| Compound | Symmetry | Method | Remark | Result |
|---|---|---|---|---|
| cobalt metaphosphate | C2/c | r2SCAN+U and HSE06 | - | strongest infrared line 996 cm-1; strongest infrared line's intensity 1339 km/mol; total infrared intensity 6555 km/mol; highest polar longitudinal frequency 1369 cm-1 |
| bismuth ferrite | Pm | r2SCAN+U | has imaginary modes | most imaginary phonon frequency -65 cm-1; highest phonon frequency 697 cm-1; highest longitudinal phonon frequency at gamma 680 cm-1 |